DFT results

compound	space group	system	theory	remark	net spin magnetic moment per cell [μ_B]	maximum atom-resolved spin moment [μ_B]
TaNbCo4	F-43m	neutral Nb vacancy, 24-atom cell	PBEsol	doubtful	4.771	0.395
alpha-quartz SiO2	P3221	Ga substituting for Si, 16.7% Ga	PBE	-	1	0.234